Calculated properties

* copper indium oxide (Cu2In2O5) (Pna21, #33): r2SCAN pressure coefficient of the band gap dE_g/dP 24.3 meV/GPa, calculated V(dE_g/dV) -3.48 eV, calculated hydrostatic deformation potential of the lowest direct gap (dE/d ln V) -3.41 eV, relative change in magnetic moment per unit volumetric strain, (dM/M)/(dV/V) 0.08, K 144 GPa
* C9H12N2O5 (P21, #4): r2SCAN+rVV10 shifted to the HSE06 gap n(0) 1.67, optical dielectric constant 2.80, 589 nm refractive index 1.69, static electronic birefringence 0.182, Δn at 589 nm 0.196, constringence 50
* intermetallic MgSn3 (I4/mmm, #139): r2SCAN L* (CIELAB colour) 94, redness (a*) -1, CIELAB yellow-blue coordinate b* 0.00, chroma in the CIE L*a*b* colour space 1
* Zr3IrCu2Al3 (P-62m): r2SCAN magnitude of the Cu quadrupole coupling constant 10.7 MHz, highest Cu NQR frequency 5.35 MHz, V_zz(Al) -1.26 ×10²¹ V/m², asymmetry parameter η of the Al EFG tensor 0.36, magnitude of the Al quadrupole coupling constant 4.47 MHz, highest Al NQR frequency 1.31 MHz
* intermetallic LiAg2Al (Fm-3m, #225): r2SCAN N(E_F) 0.26 per eV per atom
* Dy2W3O12 (C2/c): r2SCAN formation enthalpy -2.88 eV atom⁻¹; vs measured: formation enthalpy = -4636 kJ/mol (298 K)
* intermetallic La3Mg5 (Im-3m, #229): r2SCAN real part of the dielectric function at 633 nm -5.9, ε_2 at 633 nm 16
* Na2AgSbCl8 (P2/m, #10): r2SCAN+rVV10 cell volume per atom 26.3 Å3/atom